Simulation summary

At the HSE06@PBE level, trigonal stannic oxide [P3₁21, no. 152] shows a calculated smallest direct gap of 3.291 eV. Experiment gives SnO2 (rutile, P42/mnm) a band gap of 3.5 eV.